{"compound": "gas-phase dissociation Mo(cod)(CO)3 → Mo(cod)(CO)2 + CO", "system": "cod: 1,5-cyclooctadiene", "method": "r²SCAN-D4//ωB97X-D3(BJ)", "remark": "not checked against measurements", "bond dissociation energy (BDE) at 0 K [eV]": 2.23}
{"compound": "SiMe3Cl adsorbed on bare wurtzite ZnO(10-10)", "system": "coverage 0.75 per nm², reacted: split into SiC3H9 (on O) and Cl (on Zn), 1 Si-Cl bond opened", "method": "RPBE-D3//r²SCAN+rVV10", "remark": "not checked against measurements; other products may be lower", "energy of reactive adsorption from the gas phase, negative for exothermic adsorption [eV]": -2.24}
{"compound": "the aqueous conversion of [TiO(C4H2O4)(H2O)3] (distorted octahedral, singlet, ligand bound by 2 carboxyl O) to [TiO(C4H2O4)(H2O)2] (square pyramidal, singlet, ligand bound by 2 carboxyl O)", "system": "balanced by liquid water; ligand, in any protonation state: maleate", "method": "ωB97M-V/SMD//B3LYP-D4 with no outer waters", "remark": "not checked against measurements", "standard Gibbs energy difference (products − reactants) at 25 °C [kJ/mol]": 8.3}
{"compound": "rock salt GaN with In on 4.17% of the cation sites", "system": "stress-free, one quasi-random Ga46In2N48 cell", "method": "r²SCAN+rVV10", "effective coordination number around Ga": 6.0, "average first-shell bond length of Ga [Å]": 2.110, "effective coordination number around In": 6.0, "average first-shell bond length of In [Å]": 2.211, "effective coordination number around N": 6.0, "average first-shell bond length of N [Å]": 2.113}